methyl-terminated amorphous SiO2 with residual OH (2.8 Si-CH3 and 1.4 OH per nm²), a model of SiOCH, tricarbonyl(1,3-cyclohexadiene)ruthenium adsorbed on a full inhibitor layer of bis(dimethylamino)dimethylsilane (bound by SiMe2(NMe2)2 + H* → SiC4H12N* + C2H7N; 0.7 per nm²), supercell area of 1.45 nm² by optB88-vdW//r2SCAN+rVV10 (remark: not checked against measurements; one patch of a glass that a learned potential made; the slab may have a lower form) => E_ads of the molecule (negative = bound) -0.83 eV
clean ruthenium (0001) surface, C6H6 adsorbed, supercell area of 1.01 nm² by r2SCAN+rVV10 => E_ads of the molecule (negative = bound) -2.77 eV
clean tungsten (110) surface, tetrakis(dimethylamido)hafnium adsorbed on a full inhibitor layer of aniline (bound by aniline → C6H6N* + ½ H2; 2.0 per nm²), less one molecule per cell,, supercell area of 1.48 nm² by rev-vdW-DF2//r2SCAN+rVV10 (remark: not checked against measurements) => E_ads of the molecule (negative = bound) -2.03 eV
amorphous HfO2 with 6.7×10¹⁴ OH/cm², tetrakis(ethylmethylamido)hafnium adsorbed on a full inhibitor layer of butylphosphonic acid (bound by BuPO3H2 + OH* → PC4H10O3* + H2O; 3.3 per nm²), supercell area of 1.19 nm² by ωB97M-V//r2SCAN+rVV10 (remark: not checked against measurements; one patch of a glass that a learned potential made) => E_ads of the molecule (negative = bound) -0.90 eV
a-Si3N4 with an areal density of 4.3 per nm² for NH2 and 4.3 per nm² for NH, RuO4 adsorbed on a full inhibitor layer of acetylacetone (enol) (bound by Hacac + NH2* → C5H7O2* + NH3; 3.4 per nm²), less one molecule per cell,, supercell area of 1.16 nm² by HSE06-D3(BJ)//r2SCAN+rVV10 (remark: not checked against measurements; one patch of a glass that a learned potential made; the slab has a lower form) => E_ads of the molecule (negative = bound) -0.49 eV
TiN (100), bare, tetrakis(dimethylamido)zirconium adsorbed on a full inhibitor layer of aniline (bound by aniline → C6H6N* + ½ H2; 4.5 per nm²), less one molecule per cell,, supercell area of 1.78 nm² by rev-vdW-DF2//r2SCAN+rVV10 (remark: not checked against measurements) => E_ads of the molecule (negative = bound) -0.66 eV
amorphous Al2O3 with 7.2 OH per nm², MoO2Br2 adsorbed on a full inhibitor layer of acetylacetone (enol) (bound by Hacac + OH* → C5H7O2* + H2O; 3.6 per nm²), less one molecule per cell,, 1.11 nm² cell by ωB97M-V//r2SCAN+rVV10 (remark: not checked against measurements; one patch of a glass that a learned potential made; the slab has a lower form) => E_ads of the molecule (negative = bound) -1.25 eV
clean molybdenum (110) surface, bis(ethylbenzene)molybdenum adsorbed on a full inhibitor layer of butanethiol (bound by BuSH → C4H9S* + ½ H2; 5.9 per nm²), supercell area of 1.54 nm² by r2SCAN+rVV10 (remark: not checked against measurements; a structure isn't fully relaxed) => E_ads of the molecule (negative = bound) -0.47 eV
bare Cu(111), MoCl5 adsorbed on a full inhibitor layer of butylphosphonic acid (bound by BuPO3H2 → PC4H10O3* + ½ H2; 5.4 per nm²), 1.48 nm² cell by rev-vdW-DF2//r2SCAN+rVV10 (remark: not checked against measurements; the adsorbed precursor is ionized, so this holds only at about one per cell) => E_ads of the molecule (negative = bound) -0.75 eV